First-principles data

H_i close to the Si(110)–SiO2 boundary, 0.0 Å into the Si from interface 2, bonded to 1 O at charge +1, bonded to 1 Si at charge -1, Fermi level at the VBM of Si, against H2 molecules | r²SCAN (remark: one site in one model; its depth differs with its charge; not checked against measurements) | formation energy for a defect charge of +1: 0.71 eV